Simulation summary

Compound & Case & Functional & Remark & NQCC C_Q for ¹⁷O [MHz] \\
\hline
low-density a-InGaZnO4 (ρ = 5.53 g/cm³) & O atom (bonded to 1 In, 1 Ga and 1 Zn at 1.82 to 2.08 Å), no defects, quench #7 & HSE06 on r²SCAN geometries & such values missed their lab check; a learned potential made the glass; the sign means little, as η is near 1 & -4.63 \\